[MACE-MPA-0 (machine-learned potential)] Y3Sb2Te in P-3m1, no. 164: shear modulus (Hill average) = 33.37 GPa, Young's modulus (Hill average) = 83.79 GPa, elastic constant C11 = 99.91 GPa, elastic constant C12 = 30.12 GPa, elastic constant C13 = 42.85 GPa, elastic constant C33 = 82.97 GPa
[HSE06] RhAgNiAl5 in P3m1, no. 156: computed band gap = 0.00 eV